Computed values

When As substituting for S (site 1 of 2) in Cu2CdSiS3Te (space group Cm) (1 in 12) is calculated with r2SCAN+D4, the energy of substitution is 1.69 eV.

When In substituting for Hg in HgGeF6 (space group R-3) (1 in 4) is calculated with r2SCAN+D3(BJ)-ATM, the energy of substitution is -2.42 eV.

We ran OFR2 on a $\mathrm{Mo_{Ti}}$ center in tetragonal TiRu$_{2}$NiAl$_{2}$ intermetallic (space group P4mm) (1 in 4) (remark: doubtful: it includes the strain energy of another functional's geometry) and found that its energy of substitution is 1.91 eV.

We ran r2SCAN on a $\mathrm{As_{Si}}$ center in monoclinic Ca$_{3}$Pt$_{4}$Si$_{2}$ (calcium platinum silicide) (space group C2/m) (1 in 6) and found that its energy of substitution is 0.08 eV.

When a $\mathrm{C_{N}}$ center (site 3 of 8) in monoclinic InGa$_{4}$Al$_{3}$N$_{8}$ (indium gallium aluminum nitride) (space group Pm) (1 in 16) is calculated with r2SCAN+D3(BJ), the energy of substitution is 4.08 eV.

We ran HSE06 on a $\mathrm{Hg_{Ga}}$ center in tetragonal ScAg$_{2}$GaS$_{4}$ (scandium silver gallium sulfide) (space group I-4) (1 in 5) (remark: doubtful: it includes the strain energy of another functional's geometry) and found that its energy of substitution is 3.19 eV.

When a $\mathrm{Fe_{Si}}$ center in thortveitite-type In$_{2}$Si$_{2}$O$_{7}$ (1 in 8) is calculated with PBEsol, the energy of substitution is 6.20 eV.

We ran HSE06 on a $\mathrm{Bi_{As}}$ center in tetragonal BaNbNiAs$_{2}$ (barium niobium nickel arsenide) (space group I-4m2) (1 in 10) and found that its energy of substitution is 1.66 eV.

We ran r2SCAN on a $\mathrm{Cu_{Pd}}$ center (site 4 of 7) in monoclinic Pt$_{5}$Pd$_{7}$ intermetallic (space group Cm) (1 in 21) and found that its energy of substitution is -0.32 eV.

We ran HSE06+D3(BJ) on Se substituting for S (site 1 of 8) in TaW2MoS8 (space group Cm) (1 in 32) (remark: doubtful: it includes the strain energy of another functional's geometry) and found that its energy of substitution is 0.48 eV.

We ran MS0 on a $\mathrm{Si_{Bi}}$ center (site 3 of 3) in monoclinic Bi$_{3}$InS$_{6}$ (bismuth indium sulfide) (space group Cm) (1 in 9) (remark: doubtful: it includes the strain energy of another functional's geometry) and found that its energy of substitution is 0.68 eV.

When a $\mathrm{O_{N}}$ center (site 3 of 3) in trigonal Ti$_{5}$NbC$_{3}$N$_{3}$ (space group P3m1) (1 in 12) is calculated with HSE06 (remark: doubtful: it includes the strain energy of another functional's geometry), the energy of substitution is -1.86 eV.

When Bi substituting for Se (next to 6 Pb) in Pb4SnS3Se2 (space group Cm) (1 in 6) is calculated with HSE06, the energy of substitution is 2.44 eV.

When a $\mathrm{Pb_{In}}$ center (site 7 of 7) in monoclinic In$_{7}$AsSb$_{6}$ (space group Cm) (1 in 21) is calculated with vdW-DF2 (remark: doubtful: it includes the strain energy of another functional's geometry), the energy of substitution is 0.62 eV.

We ran PBEsol on Cs substituting for K in K2HfH6 (space group P-62m) (1 in 12) and found that its energy of substitution is 0.46 eV.

When a $\mathrm{Cr_{V}}$ center in tetragonal Sc$_{2}$VNi$_{9}$ intermetallic (space group P4/mmm) (1 in 4) is calculated with PBEsol, the energy of substitution is 1.17 eV.

We ran HSE06 on Sr substituting for Y in YB4 (space group P4/mbm) (1 in 8) and found that its energy of substitution is 1.77 eV.

We ran r2SCAN+rVV10 on a $\mathrm{Sb_{Cu}}$ center (site 1 of 2) in orthorhombic Cu$_{3}$AsS$_{4}$ (space group Pmn2$_{1}$) (1 in 12) (remark: doubtful: it includes the strain energy of another functional's geometry) and found that its energy of substitution is 1.87 eV.

We ran PET-OMAD-S (machine-learned potential) on Cu substituting for Li in LiIrSn4 (space group Fmmm) (1 in 4) and found that its energy of substitution is 1.17 eV.

We ran optB88-vdW on Cl substituting for Se in PbSe2 (space group I4/mcm) (1 in 16) (remark: doubtful: it includes the strain energy of another functional's geometry) and found that its energy of substitution is -0.61 eV.

When a $\mathrm{As_{Sb}}$ center (site 2 of 2) in triclinic In$_{3}$GaP$_{2}$Sb$_{2}$ (space group P1) (1 in 8) is calculated with PET-MAD-S 1.6 (machine-learned potential), the energy of substitution is -0.34 eV.

When Ga substituting for B (7-fold site) in FeB4 (space group P63/mmc) (1 in 32) is calculated with PBEsol, the energy of substitution is 2.94 eV.

We ran LDA on a $\mathrm{Pb_{As}}$ center (site 1 of 2) in monoclinic TaNbAsP (space group Cc) (1 in 8) (remark: doubtful: it includes the strain energy of another functional's geometry) and found that its energy of substitution is 3.37 eV.

We ran TM on a $\mathrm{La_{U}}$ center in tetragonal U$_{2}$Co$_{2}$In intermetallic (space group P4/mbm) (1 in 12) (remark: doubtful: it includes the strain energy of another functional's geometry) and found that its energy of substitution is -0.18 eV.